DFT results

PET-MAD-S 1.6 (machine-learned potential) predicts that the Al-Pt-Zn-Ga compound AlPt2Zn2Ga2 [R-3m] (remark: doubtful: the cell is unstable against strain in DFT) has an elastic modulus C11 of 127.0 GPa, an elastic modulus C12 of 218.5 GPa, an elastic modulus C13 of 69.55 GPa, an elastic modulus C33 of 152.7 GPa and an elastic modulus C44 of -67.55 GPa.
PET-OMat-S (machine-learned potential) gives ZnCaSSe [P-4m2] a frequency of the lowest Γ-point optical mode (negative values denote imaginary frequencies) of 23.66 cm^-1.
PET-OMat-S (machine-learned potential) gives the Ca-Mg-Cd compound CaMg2Cd2 [I4/mmm] (at the lattice parameters of CaMg2Zn2) a frequency of the lowest Γ-point optical mode (negative values denote imaginary frequencies) of 76.81 cm^-1.
DFT (PBEsol) gives the potassium niobium selenide K3NbSe4 [I-43m] (remark: without LO-TO splitting) a top zone-centre optical mode of 304 cm^-1.